I-42d ZnSiAs2(110)/Fd-3m Ge(110) interface by DFT-HSE06 (remark: not checked against measurements) → valence band offset Ev(ZnSiAs2) − Ev(Ge) -0.78 eV, conduction band offset Ec(ZnSiAs2) − Ec(Ge) 0.20 eV
C2/c SrAl4O7(110) with a P4/nmm CaHCl(001) overlayer by r2SCAN+rVV10 → ideal work of separation (W_sep) 0.67 J/m^2, shortest interatomic distance across the interface 2.23 angstrom, interface dipole 0.92 eV
P-4m2 AlInP2(112) [zincblende (110)] on P-4m2 AlInAs2(112) [zincblende (110)], fit 2 by r2SCAN+rVV10 with HSE06 band edges (remark: not checked against measurements) → valence band offset Ev(AlInP2) − Ev(AlInAs2) -0.57 eV, conduction band offset Ec(AlInP2) − Ec(AlInAs2) 0.22 eV
ScSi/Si(001), with Cl segregated at the interface by DFT-r2SCAN → interface energy per unit area 0.69 J/m^2
Tl3In deposited on a-HfO2 by DFT-r2SCAN (remark: a learned potential made the glass) → metal work function after separation from the dielectric 3.462 eV, work of separation W_sep without relaxation 0.366 J/m^2
I-42d SiO2(001)/Pmc2_1 ScAlN2(010) [wurtzite (10-10)] interface by r2SCAN+rVV10 with HSE06 band edges → valence band offset Ev(SiO2) − Ev(ScAlN2) -3.14 eV, conduction band offset Ec(SiO2) − Ec(ScAlN2) 0.48 eV
WSi2/InAs(110) by r2SCAN with HSE06 band edges (remark: this method failed a lab check: a barrier's change between two contacts on one III–V crystal; this method failed a lab check: a barrier's change between two nitrides or other such compounds on Si or Ge) → Ec − EF at the interface -0.64 eV, EF − Ev at the interface 0.89 eV
NbRh3/c-BN(110) by DFT-r2SCAN → interface energy per unit area 3.81 J/m^2
MgB2/β-Ga2O3(001) by r2SCAN with HSE06 band edges (remark: this method failed its lab check) → Ec − EF at the interface -0.14 eV, EF − Ev at the interface 4.32 eV
Pnma YF3(010) on Im-3m W(110) by r2SCAN+rVV10 (remark: an idealized interface; this method failed its lab check) → reciprocal of the frozen-ion interface capacitance per unit area -0.1 m²/F, clamped-ion EOT penalty 0.0 angstrom
Fm-3m PbSe(110) with a R-3m CdCN2(01-12) overlayer by r2SCAN+rVV10 → ideal work of separation (W_sep) 0.49 J/m^2, shortest interatomic distance across the interface 2.75 angstrom, interface dipole 0.07 eV
Fm-3m ZrO2(110) with a Fm-3m VN(100) overlayer by r2SCAN+rVV10 (remark: this method failed a lab check: work of separation) → ideal work of separation (W_sep) 1.36 J/m^2
In0.0625Al0.125Ga0.8125As/GaAs, strained to GaAs (110) by HSE06 + spin-orbit coupling → conduction band offset Ec(GaAs) − Ec(In0.0625Al0.125Ga0.8125As) -0.036 eV, valence band offset Ev(In0.0625Al0.125Ga0.8125As) − Ev(GaAs) -0.030 eV, computed band gap of In0.0625Al0.125Ga0.8125As 1.370 eV, computed band gap of GaAs 1.304 eV
NbCr2 on AlGaN2(000-1) by r2SCAN with HSE06 band edges (remark: this method failed its lab check) → Ec − EF at the interface 1.48 eV, EF − Ev at the interface 2.71 eV
Pnma GeSe(001) with a R-3c Zr3O(10-11) overlayer by r2SCAN+rVV10 (remark: this method failed a lab check: work of separation) → ideal work of separation (W_sep) 2.91 J/m^2
P-6m2 InSe(0001) with a P2_1/m Zn3Mo2O9(001) overlayer by r2SCAN+rVV10 → ideal work of separation (W_sep) 0.32 J/m^2, shortest interatomic distance across the interface 2.85 angstrom, interface dipole 0.53 eV